Computed values

## PbZnO2 (space group P4mm)
rVV10 results
volume per atom: 17 Å³ per atom

## tetragonal MoW (space group P4/mmm, no. 123)
DFT-PBE results
volume per atom: 16 Å³ per atom

## Cu3TaSeS3 (space group R3m)
r²SCAN+rVV10 results
calculated VBM–CBM gap: 2.0 eV

## orthorhombic Si₃C (space group Pmn2₁, no. 31)
GFN1-xTB (tight binding) results
average DOS within approximately ±0.4 eV of the Fermi level: 0.156 states/eV per atom

## SbVTe₄, two-dimensional structure
DFT-PBE results
average DOS within approximately ±0.4 eV of the Fermi level: 0.539 states/eV per atom
spin polarisation of the electronic states near the Fermi level: 30.04 %
highest spin moment of any atom: 1.214 μB

## monoclinic GaIn₃N₄ (space group Pm, no. 6)
DFT-PBE results
lattice parameter along the a axis: 6.985 Å
unit-cell parameter b: 3.476 Å
unit-cell parameter c: 10.45 Å

## TiZrO₄, film with its surfaces parallel to the (100) planes, about 10 Å thick
DFT-PBEsol results
calculated VBM–CBM gap: 2.4 eV

## (010) m-ZrO₂ surface, 7.9 Å film
vdW-DF-cx results
specific surface energy: 2.7 J/m^2
experiment: ZrO2 (monoclinic, P21/c): mean surface energy = 2.9 J/m² (surface enthalpy, hydrated surface, averaged over facets, calorimetry on nanoparticles)

## (100) tetragonal Ga₆TaY surface (space group I4mm, no. 107), 6.0 Å film
DFT (r2SCAN) results
average DOS within approximately ±0.2 eV of the Fermi level: 0.656 states/eV per atom

## orthorhombic Zr₃HfO₈ (space group Pmm2, no. 25), neutral O vacancy defect (Vac(O)) (site 4 of 6), 24-atom cell, from the pure elements
DFT-PBEsol results
ΔE_f: 6.0 eV

## TaWN2 (space group P-6m2), (11-20) surface, 8.7 Å film
vdW-DF-cx results
average DOS within approximately ±0.2 eV of the Fermi level: 0.347 states/eV per atom

## cubic In₇Pt₃ (space group Im-3m, no. 229), In-site Mg (Mg(In)) (4-fold site), 1 in 28
DFT-PBEsol results
remark: doubtful
ΔE_sub: -0.4 eV

## rhombohedral GaInAsSb (space group R3m, no. 160), Ga-site Si (Si(Ga)), 1 in 7
DFT-PBE results
average DOS within approximately ±0.4 eV of the Fermi level: 0.158 states/eV per atom

## (100) tetragonal ZrCo₂Si₂ surface (space group I4/mmm, no. 139), 5.6 Å film
DFT-PBEsol results
work function φ: 4.6 eV

## monoclinic Pd₄SrBaAs₄ (space group C2/m, no. 12), neutral As vacancy defect (Vac(As)) (site 2 of 2), 30-atom cell, from the pure elements
DFT (r2SCAN) results
remark: doubtful: it includes the strain energy of another functional's geometry
ΔE_f: 1.4 eV

## Fe2CoPd (space group P4/mmm), (110) surface, 5.8 Å film
DFT-PBE results
specific surface energy: 1.9 J/m^2